[r²SCAN (our DFT code, on a learned potential's structure)] Ru (10-13) grain boundary: specific resistance = 0.316 fΩ m²
[LDA (SIESTA, on a learned potential's structure, basis: double-ζ polarised, mesh ang: 28, transmission mesh ang: 130)] a Σ13(510) grain boundary in W with F in hole 1: specific resistance = 1.295 fΩ m²
[r²SCAN (CP2K, on a learned potential's structure, mesh ang: 28, transmission mesh ang: 130)] Ru(11-23) GB with C_i at site 3: specific resistance = 0.595 fΩ m²
[r²SCAN (our DFT code, on a learned potential's structure)] copper Σ5(310) boundary with an interstitial sulfur impurity at site #1: specific resistance = 0.926 fΩ m²
[r²SCAN (CP2K, on a learned potential's structure, mesh ang: 28, transmission mesh ang: 130)] C-doped Rh Σ13(320) GB (C_Rh at the tight site): specific resistance = 0.387 fΩ m²
[LDA (SIESTA, on a learned potential's structure, single-ζ)] a Σ13(134) grain boundary in Mo with its roomy atom taken out and its tight atom taken out: specific resistance = 0.723 fΩ m²
[r²SCAN (our DFT code, on a learned potential's structure)] Σ19(331) grain boundary in Cu with a vacancy at the loose site: specific resistance = 0.211 fΩ m²
[LDA (CP2K, unrelaxed, basis: double-ζ polarised, mesh ang: 28, reach ang: 12, transmission mesh ang: 130)] a Σ3(111) grain boundary in Mo with C in hole 1, in a 3-fold cell: specific resistance = 0.807 fΩ m²
[r²SCAN (CP2K, on a learned potential's structure)] a Σ5(210) grain boundary in Cu, second form, with C in hole 1 and O in hole 2 and O in hole 3 and C for its roomy atom: specific resistance = 1.982 fΩ m²
[LDA (CP2K, on a learned potential's structure)] Σ11(332) CSL boundary in W decorated with B in interstice 2, O in interstice 3 and Si in place of the W atom with the most free volume: specific resistance = 1.506 fΩ m²
[r²SCAN (our DFT code, mesh ang: 32, transmission mesh ang: 130)] a Σ5(210) grain boundary in Co with P in hole 1: specific resistance = 1.117 fΩ m²
[r²SCAN (CP2K, on a learned potential's structure, mesh ang: 28, transmission mesh ang: 130)] ruthenium (10-13) grain boundary co-doped with nitrogen (interstitial site 1) and oxygen (tight substitutional site): specific resistance = 0.677 fΩ m²
[r²SCAN (CP2K, on a learned potential's structure, mesh ang: 28, transmission mesh ang: 130)] Ru (21-30) GB structure 2 with S_i at site 1 and O_i at site 3: specific resistance = 1.363 fΩ m²
[r²SCAN (CP2K, on a learned potential's structure, mesh ang: 28, transmission mesh ang: 130)] iridium Σ5(310) boundary with an interstitial boron impurity at site #1: specific resistance = 0.759 fΩ m²
[r²SCAN (our DFT code, on a learned potential's structure, lead ang: 30, mesh ang: 28, transmission mesh ang: 130)] Σ = 19 (116) molybdenum grain boundary decorated with sulfur in interstitial void 1 and oxygen in both interstitial void 2 and the compressed substitutional site: specific resistance = 1.414 fΩ m²
[r²SCAN (CP2K, on a learned potential's structure)] (11-23) GB in Ru with S occupying interstitial sites 1 and 2, the expanded Ru site vacant and C substituting for Ru at the compressed site: specific resistance = 0.991 fΩ m²
[r²SCAN (our DFT code, on a learned potential's structure)] Σ13(134) grain boundary in copper with oxygen segregated to interstitial site 1: specific resistance = 0.55 fΩ m²
[r²SCAN (CP2K, on a learned potential's structure, mesh ang: 28, transmission mesh ang: 130)] rhodium Σ5(310) boundary with an interstitial oxygen impurity at site #1: specific resistance = 0.46 fΩ m²
[LDA (SIESTA, on a learned potential's structure, single-ζ, mesh ang: 28, transmission mesh ang: 130)] Σ13(510) grain boundary in W with B at interstitial site 1 and Si at the roomy substitutional site: specific resistance = 1.205 fΩ m²
[r²SCAN (CP2K, on a learned potential's structure, transmission mesh ang: 130)] a Σ11(113) grain boundary in Cu with C in hole 2: specific resistance = 0.8 fΩ m²
[r²SCAN (CP2K, on a learned potential's structure, mesh ang: 28, transmission mesh ang: 130)] ruthenium (11-23) grain boundary co-doped with phosphorus (interstitial site 2) and sulfur (tight substitutional site): specific resistance = 0.905 fΩ m²
[LDA (CP2K, on a learned potential's structure, grid ry: 600, mesh ang: 28, transmission mesh ang: 130)] a (20-23) grain boundary in Ru with O in hole 1: specific resistance = 0.715 fΩ m²
[r²SCAN (CP2K, on a learned potential's structure, mesh ang: 40, transmission mesh ang: 200)] Σ9(114) grain boundary in Rh with Si at interstitial site 2, B at interstitial site 3 and B at the tight substitutional site: specific resistance = 0.761 fΩ m²
[r²SCAN (CP2K, on a learned potential's structure, mesh ang: 28, transmission mesh ang: 130)] Σ11(113) grain boundary in Ir with Si at interstitial site 1 and B at interstitial sites 2 and 3 (2-fold supercell): specific resistance = 1.059 fΩ m²
[r²SCAN (our DFT code, on a learned potential's structure)] Cu Σ9(114) GB + S_i (site 1) + C_i (site 3) + V_Cu (loose site) + S_Cu (tight site): specific resistance = 1.233 fΩ m²
[r²SCAN (CP2K, on a learned potential's structure, mesh ang: 28, transmission mesh ang: 130)] Σ9(221) GB in rhodium with B (site 1), N (site 2) and S (site 3) interstitials: specific resistance = 0.787 fΩ m²
[r²SCAN (CP2K, on a learned potential's structure, mesh ang: 28, transmission mesh ang: 130)] Ru(20-21) GB with S_i at site 3: specific resistance = 0.711 fΩ m²
[r²SCAN (CP2K, on a learned potential's structure, mesh ang: 28, transmission mesh ang: 130)] ruthenium (11-23) grain boundary co-doped with sulfur (interstitial site 2) and chlorine (tight substitutional site): specific resistance = 0.996 fΩ m²
[r²SCAN (CP2K, on a learned potential's structure, mesh ang: 28, transmission mesh ang: 130)] Σ11(113) grain boundary in Ir with P at interstitial site 1 and B at interstitial sites 2 and 3 (2-fold supercell): specific resistance = 0.785 fΩ m²
[r²SCAN (CP2K, on a learned potential's structure, mesh ang: 28, transmission mesh ang: 130)] Σ13(134) grain boundary in Mo with O at interstitial sites 1 and 3: specific resistance = 1.215 fΩ m²
[LDA (SIESTA, on a learned potential's structure, single-ζ)] a Σ3(112) grain boundary in Ir with S in hole 1: specific resistance = 0.591 fΩ m²
[LDA (CP2K, on a learned potential's structure, transmission mesh ang: 130)] a Σ5(310) grain boundary in Mo with S for its tight atom: specific resistance = 1.321 fΩ m²